Calculations on an O atom (bonded to 2 Ga and 1 Zn at 1.85 to 2.07 Å) in melt-quenched amorphous InGaZnO4 (quench rate 3 K/ps) (defect-free, quenched sample 8) with HSE06 on r2SCAN geometries (remark: such values missed their lab check; a learned potential made the glass; the sign means little, as η is near 1) yield an electric quadrupole coupling constant C_Q of the O-17 nucleus of 2.66 MHz.